First-principles data

gaseous CFBrI2⁻, doublet, anion of: bromofluorodiiodomethane
functional: ωB97X-D3(BJ)
zero-point energy: 0.190 eV
lowest harmonic wavenumber: 42 cm-1
highest harmonic wavenumber: 1041 cm-1

shandite-type Tl2Rh3S2, structure optimized with r2SCAN
functional: PBEsol + Boltzmann transport with a constant relaxation time
remark: the same calculation in r2SCAN missed its lab check on Hall coefficients for a constant mean free path
ordinary weak-field Hall coefficient at 295 K (negative if electron-like) (field along a): 5.50 ×10⁻¹⁰ m³/C
ordinary weak-field Hall coefficient at 295 K (negative if electron-like) (field along c): 9.63 ×10⁻¹⁰ m³/C
ordinary weak-field Hall coefficient at 295 K (negative if electron-like) (averaged over directions): 6.88 ×10⁻¹⁰ m³/C

an O vacancy holding one H in amorphous In-Ga-Zn oxide (In:Ga:Zn = 2:1:3), 19 sampled sites that can trap electrons, Fermi level at the conduction band minimum
functional: DD-PBE0
remark: a learned potential made the glass; not checked against measurements
share of sites whose stable charge is +1: 95 %
share of sites whose stable charge is -1: 5 %

[Hg(C6H5N3)(OH)(H2O)]⁺(aq), T-shaped, singlet, ligand bound by 1 ring N, protonated at ring N; ligand, in any protonation state: benzotriazole
functional: ωB97M-V/SMD//B3LYP-D4 with 12 explicit outer waters
total intrinsic atomic orbital charge on the outer waters: 0.13 e

amorphous SiO2 surface with an OH density of 4.1 nm⁻², reaction MeSH → SMe* + H* (by S-H scission, opening one of the surface's Si-O bonds; MeSH = methanethiol), 10 Pa gas pressure, 1.45 nm² cell
functional: transition-state theory on optB88-vdW//r2SCAN+rVV10
remark: r2SCAN+rVV10 missed its lab check on sticking probabilities; a lower path may exist; one patch of a glass that a learned potential made; the slab has a lower form; with estimated vibrations
log10 of the rate constant of the reaction from the adsorbed state in s⁻¹ (250 °C): -4.6

amorphous InGaZnO4, Zn atom (bonded to 4 O; to 5 O without the defect; 2.14 Å from the defect) at an O vacancy (charge +2; the missing O was bonded to 1 In, 1 Ga and 1 Zn; nearest metals Ga at 2.1 Å, Zn at 2.1 Å, In at 2.5 Å, Ga at 3.0 Å and Zn at 3.4 Å)
functional: r2SCAN
remark: such values missed their lab check; a learned potential made the glass
quadrupole coupling C_Q of ⁶⁷Zn: -23.6 MHz
field-gradient asymmetry η: 0.55

isolated neutral C–Pd atom pair, lowest state found, referenced to the free atoms
functional: scalar-relativistic LDA
remark: not checked against measurements
interaction energy (0.15 Å apart): 9080.5 eV
interaction energy (0.2 Å apart): 5351.3 eV
interaction energy (0.25 Å apart): 3370.7 eV
interaction energy (0.3 Å apart): 2204.8 eV
interaction energy (0.35 Å apart): 1496.5 eV
interaction energy (0.4 Å apart): 1053.6 eV

1,2,4-triazole adsorbed on bare W(110), molecular adsorption, coverage 0.88 nm⁻²
functional: vdW-DF2
remark: the same calculation in r2SCAN+rVV10 missed its lab check
adsorption energy (negative if bound): -1.05 eV

*SiBrCH3 → *SiCH3 + *Br on C54-TiSi2(111) (Si-terminated)
functional: optB88-vdW//rev-vdW-DF2
remark: not checked against measurements
reaction energy (each species adsorbed separately): 0.10 eV

Mo(C6H6)(NH3)_ads → Mo(NH3)_ads + C6H6_ads on Mo2N(001) (β phase, Mo/N surface termination)
functional: r2SCAN+rVV10//rev-vdW-DF2
remark: the same calculation in rev-vdW-DF2 missed its lab check; close to its periodic image, so may depend on the cell's size
activation barrier from the adsorbed reactant: 0.89 eV

gaseous AsH2(SMe)
functional: PBE0-D3(BJ)
As-H distance (centre to ligand): 1.525 Å
As-S distance (centre to ligand): 2.226 Å
intrinsic atomic orbital charge on the central As: 0.19 e
Bader charge on the central As: 0.83 e

amorphous Al2O3 with 7.2 OH per nm², tricarbonyl(trimethylenemethane)ruthenium adsorbed on a full inhibitor layer of ethanol (bound by EtOH + OH* → C2H5O* + H2O; 5.4 per nm²), 1.11 nm² cell, gas at 10 Pa
functional: transition-state theory on rev-vdW-DF2//r2SCAN+rVV10
remark: not checked against measurements; one patch of a glass that a learned potential made; the slab has a lower form; with estimated vibrations
log10 of the equilibrium fractional coverage by the intact molecule, ignoring reactions (250 °C): -9.9

gas-phase dissociative electron attachment e⁻ + PMe2 → PMe + CH3⁻
functional: CCSD(T)//ωB97X-D3(BJ)
remark: not checked against measurements
thermochemical threshold energy at 0 K: 2.78 eV

HfO2 in Pca21, interstitial C, in the growth that favours it most, with chemical potentials relative to the elements of 0 eV for C
functional: r2SCAN with HSE06 band edges
remark: a lower state may be missing; not checked against measurements
formation energy with Fermi level in mid gap: 5.90 eV

Ir(100) with one top-layer Ir atom replaced by Al
functional: rev-vdW-DF2
remark: the real surface reconstructs, unlike this one
height of Al above the clean surface's top atoms: 0.11 Å
displacement of Al from the lattice site: 0.11 Å
distance from Al to the nearest Ir: 2.72 Å
Bader charge of Al: 1.61 e
largest displacement of a host atom: 0.03 Å

amorphous In-Ga-Zn oxide (In:Ga:Zn = 1:1:4), O atom (neighbours Ga at 1.83 Å (which has 4 O), Zn at 2.00 Å (4 O), Ga at 2.07 Å (5 O), Zn at 2.07 Å (5 O)), defect-free, quenched sample 2, rearranged to a lower form, 1 eV broadening, energy scale calibrated to ZnO's measured peak
functional: LAK with a full core hole on r2SCAN geometries
remark: such values missed their lab check; a learned potential made the glass
onset of the O K-edge absorption (where the cross-section reaches 0.25 Mb): 532.60 eV
centroid of the O K-edge absorption (over 528 to 548 eV): 538.85 eV
peak energy of the O K-edge absorption (1st of 3 peaks): 534.7 eV
peak energy of the O K-edge absorption (2nd of 3 peaks): 541.0 eV
peak energy of the O K-edge absorption (3rd of 3 peaks): 545.1 eV

Ge in Fd-3m, No. 227, Al_Ge at the ESF on the (111) plane, defect charge of -1
functional: PBEsol on rescaled r2SCAN geometries (VASP)
remark: not checked against measurements
segregation energy (on the site nearest the fault plane, negative if bound): 0.004 eV
segregation energy (on the lowest site near the fault, negative if bound): 0.006 eV

AlN(0001), with NH2 on three in four of the top Al atoms and NH3 on the rest, carrying the product of Mo(CO)6 → Mo(CO)5* + CO, reaction Mo(CO)5* + H2 → Mo(CO)4(H2)* + CO, 1.00 nm² cell, gas at 10 Pa
functional: transition-state theory on ωB97M-V//r2SCAN+rVV10
remark: not checked against measurements; a lower path may exist; the ligand could probably leave far faster unaided; the polar slab has an unscreened field; the saddle may be that of another motion
log10 of the rate constant of the reaction from the adsorbed state in s⁻¹ (250 °C): 2.3

Rh in Fm-3m, No. 225, (111) ISF, 2% biaxial compressive strain in the plane
functional: RPBE on r2SCAN geometries
remark: not checked against measurements
fault energy: 210 mJ/m²

slab model of the orthorhombic Pca21 Hf0.5Zr0.5O2 (011) surface (free-standing, 8 cation layers), polar axis c, Hf and Zr in alternate planes, at -1.5% biaxial strain, with 1 × (OH⁻ added on the positive face and H⁺ added on the negative face) per 36 Å² cell
functional: one-shot HSE06 on r2SCAN+rVV10 orbitals and geometries
remark: not checked against measurements; rough, as the bare film leaves this phase
energy change from the bare film (per pair of charges put on the faces, taking up H2O, negative if favorable): -0.658 eV

isolated Au adatom on Cl-terminated Si(100)-(2×1) (one Cl per dimer atom)
functional: transition-state theory on r2SCAN+rVV10
remark: this method missed its lab check on barriers; it lies within the top layers, so is no ordinary adatom
rate per path of hopping in the easiest direction (25 °C): 2.9e+10 s⁻¹

beta-Si3N4 in P6_3/m, No. 176, N self-interstitial (N_{i}), M_tot = 0 μ_B at q = +1, M_tot = 1 μ_B at q = 0
functional: r2SCAN
remark: such values missed their lab check
emission width at 0 K (electron capture at charge +1): 0.56 eV

isolated neutral Ar–Hf atom pair, minimum-energy electronic state among those found
functional: scalar-relativistic r2SCAN
energy of the next electron configuration found above the lowest (0.7 Å apart): 0.09 eV
energy of the next electron configuration found above the lowest (0.8 Å apart): 0.37 eV
energy of the next electron configuration found above the lowest (0.9 Å apart): 0.81 eV
energy of the next electron configuration found above the lowest (1 Å apart): 0.01 eV
energy of the next electron configuration found above the lowest (1.1 Å apart): 0.46 eV
energy of the next electron configuration found above the lowest (1.2 Å apart): 0.63 eV

initially bare monoclinic ZrO2(-111), after replacing 3.0 O per nm² by S, 1.33 nm² cell
functional: HSE06//r2SCAN+rVV10
shift of the vacuum level from the unmodified surface (against the potential deep in the slab): 0.96 eV